BEEF-vdW gives TiYGe (I4/mmm) an E_form of -0.67 eV atom⁻¹.

DFT (PBEsol) predicts that RbIrBiO6 (P312) (remark: doubtful) has an E_form of -0.98 eV atom⁻¹.

rSCAN predicts that Ge3Te4 (R-3m) (remark: doubtful: it includes the strain energy of another functional's geometry) has an E_form of -0.01 eV atom⁻¹.

DFT (r2SCAN) gives LiHgPS4 (I-4) an E_form of -0.60 eV atom⁻¹.